DFT results

HISS predicts that a Si dangling bond (backed by two Si and one O) near the interface of ZrO2/SiO2 on Si(001) (0.5 Å into the Si from interface 4, the lower (001) face of Si against SiO2) (remark: one site in one model; the same calculation in HSE06 failed its lab check) has an effective correlation energy U_eff at charge state 0 of 1.08 eV. B2GP-PLYP-D3(BJ)//ωB97X-D3(BJ) predicts that the gas-phase dissociative electron attachment e⁻ + Si(vinyl)2 → Si(vinyl)⁻ + C2H3 (remark: not checked against measurements) has a thermodynamic threshold energy at 0 K of 2.62 eV. DD-RSH-CAM gives a Pb dopant on a Si site in low quartz (O₂Si) (remark: a further charge may be stable) a lowest value of q among the stable charge states of -2 e. PBEsol on HSE06 geometries gives Ti on Si's site in diamond cubic Si in Fd-3m (charge -1, spin 1/2, about D2d symmetry, nucleus: Ti with 4 Si at 2.50 Å, part of the defect and with the most spin) (remark: transition-metal guests' couplings missed their lab check; sensitive to the k-mesh; much of the isotropic part may be the PAW potential's error; the orbital term is left out, and may be large) an isotropic hyperfine parameter a for ⁴⁷Ti of 5.31 MHz. DFT (PBEsol) predicts that wurtzite GaN with Gd on 16.7% of the cation sites ((0001) film at +3% biaxial strain, one quasi-random Ga40Gd8N48 cell) (remark: not checked against measurements) has a static dielectric tensor component ε_11 = ε_22 at constant strain (3 ∥ c) of 12.43 and a clamped static relative permittivity along the c axis of 14.67. r2SCAN+rVV10 predicts that the reaction Si-O + H2 → Si-H + H-O of one molecule with one Si-O bond in porous methylated silica glass (SiCOH) containing two CH3 groups per three Si (modeled by Si₂₇C₁₈O₄₅H₅₄) (for one representative 1.62 Å Si–O bond, attacked Si coordinated by 3 O and 1 C, leaving O by 2 Si, Si–O–Si angle 139°) (remark: not checked against measurements; the glass is a bond-switching model) has a ΔE(free molecule + empty glass → pre-reaction complex) of -0.07 eV. rev-vdW-DF2 predicts that HF(ads) on NiAl(110) with Al/Ni termination has a ΔZPE_ads of 0.02 eV, a q_Bader(ads) of -0.13 e, an adsorption-induced work function shift Δφ for a surface area of 0.94 nm² per adsorbate of 0.08 eV and a highest unscaled harmonic adsorbate frequency ω_max of 3321 cm^-1. rev-vdW-DF2 predicts that Hf in place of one Si atom 3.1 Å below the Ni-terminated δ-Ni2Si(100) surface (axes b < a < c) (remark: this method missed its lab check on pure metals; metastable, as a structure with a displaced host atom lies lower; reference state: metastable, as a structure with a displaced host atom lies lower) has a segregation energy relative to the equivalent site 3.5 Å below the surface (negative if this site is favored) of -0.05 eV.